Calculated properties

At the WC level, V3Cr [Fm-3m] (remark: doubtful: it includes the strain energy of another functional's geometry) shows a mixing energy relative to V and Cr in the Im$\bar{3}$m structure of -31.64 meV per atom.